Ge (germanium), substitutional W atom (W_Ge), at the measured lattice, charge -1, spin 1/2, about D2d symmetry, nucleus: Ge with 4 Ge at 2.45 Å, 8.01 Å from the atom with the most spin, mean of 4 alike | DFT-HSE06 (remark: the isotropic part lacks core polarization) | isotropic component of the germanium-73 hyperfine tensor: -0.73 MHz | ⁷³Ge axial hyperfine parameter b (defined by A∥ = a + 2b): -0.07 MHz
wurtzite AlN in P63mc, Ge on Al's site next to S on N's site, charge -1, spin 1/2, about Cs symmetry, nucleus: Ge with 2 N at 2.00 Å, 1 S at 2.52 Å and 2 Al at 2.58 Å, part of the defect and with the most spin | DD-PBE0 on HSE06 geometries (remark: the isotropic part lacks core polarization) | isotropic component of the germanium-73 hyperfine tensor: -73.5 MHz | ⁷³Ge axial hyperfine parameter b (defined by A∥ = a + 2b): -28.5 MHz
rutile germanium(IV) oxide in No. 136, defect pair of Si incorporated on the Ge sublattice and a vacant Ge site (Si_Ge–Va_Ge), charge -3, spin 1/2, about C1 symmetry, nucleus: Ge with 6 O at 1.74 to 1.95 Å, 1.93 Å from the atom with the most spin | r2SCAN on HSE06 geometries (remark: the isotropic part lacks core polarization) | isotropic component of the germanium-73 hyperfine tensor: 9.75 MHz | ⁷³Ge axial hyperfine parameter b (defined by A∥ = a + 2b): 0.30 MHz
zinc-blende GeSi, Zn incorporated on the Si sublattice (Zn_Si), an ordered alloy, charge 0, spin 1, about C3v symmetry, nucleus: Ge with 1 Zn at 2.37 Å and 3 Si at 2.39 Å, 3.99 Å from the atom with the most spin | DD-PBE0 on HSE06 geometries (remark: probably depends on the cell's size; rough, as it's sensitive to the k-mesh; the isotropic part lacks core polarization) | isotropic component of the germanium-73 hyperfine tensor: 2.75 MHz | ⁷³Ge axial hyperfine parameter b (defined by A∥ = a + 2b): 0.32 MHz